DFT results

N-doped Pca2₁ HfO2 with N substituting on 3.12% of the anion sublattice and compensating O vacancies on 1.56% of O sites, single-domain (001)-oriented film, 0% biaxial strain, Hf32O61N2 supercell, axis 1 along the long axis, axis 3 along the polarization referenced to fluorite by LDA (remark: not checked against measurements) => piezoelectric stress constant e33 -1.17 C/m², piezoelectric stress constant e31 -1.06 C/m², piezoelectric stress constant e32 -1.20 C/m², piezoelectric stress constant e15 -0.11 C/m², piezoelectric stress constant e24 0.68 C/m²
polar Pca2₁ HfO2 with cation-site fractions of 6.25% La and 6.25% V, zero external stress, one Hf28La2V2O64 SQS supercell, one domain, index 1 for the long axis and 3 for the polar axis, pointing along P relative to fluorite by r²SCAN (remark: not checked against measurements; functionals disagree widely) => piezoelectric stress constant e33 -0.82 C/m²
polar Pca2₁ phase of Hf0.75Zr0.25O2 with 3.12 cat.% Ti, zero external stress, one Hf23Zr8TiO64 SQS supercell, one domain, index 1 for the long axis and 3 for the polar axis, pointing along P relative to fluorite by HSE (remark: not checked against measurements) => piezoelectric stress constant e33 -1.57 C/m², piezoelectric stress constant e31 -2.49 C/m², piezoelectric stress constant e32 -1.79 C/m², piezoelectric stress constant e15 -0.46 C/m², piezoelectric stress constant e24 0.51 C/m²
Pca2_1 HfO2:(Y,Ce) with 6.25% Y and 3.12% Ce on the cation sublattice and 1.56% charge-compensating V_O on the O sublattice, zero external stress, one Hf29Y2CeO63 SQS supercell, one domain, index 1 for the long axis and 3 for the polar axis, pointing along P relative to fluorite by LDA (remark: not checked against measurements) => piezoelectric stress constant e33 -1.38 C/m², piezoelectric stress constant e31 -0.92 C/m², piezoelectric stress constant e32 -1.34 C/m², piezoelectric stress constant e15 -0.06 C/m², piezoelectric stress constant e24 0.70 C/m²
polar Pca2₁ Hf0.5Zr0.5O2 with cation-site fractions of 3.12% Ba and 3.12% W, zero external stress, one Hf15Zr15BaWO64 SQS supercell, one domain, index 1 for the long axis and 3 for the polar axis, pointing along P relative to fluorite by r²SCAN+rVV10 (remark: not checked against measurements) => piezoelectric stress constant e33 -1.86 C/m², piezoelectric stress constant e31 -2.51 C/m², piezoelectric stress constant e32 -1.79 C/m², piezoelectric stress constant e15 -0.33 C/m², piezoelectric stress constant e24 0.73 C/m²